With PBE+U, we obtain for GdGaAl4 [P6_322] a magnetic moment of 0.0 μ_B/atom.